InGaZnO₄ in P2/m, N-vacancy pair (NO–VGa), long-range-ordered alloy; HSE; total magnetic moment in charge state -3: 1 Bohr magnetons
β-Ga2O3 in C2/m, Ca on Ga's site next to a vacancy of Ga; HSE (remark: Ca_Ga–v_Ga(+3) can rearrange into a lower defect; the host may rearrange around Ca_Ga–v_Ga(+3); Ca_Ga–v_Ga can rearrange into a lower defect; another spin is within 0.1 eV); total magnetic moment in charge state +3: 3 Bohr magnetons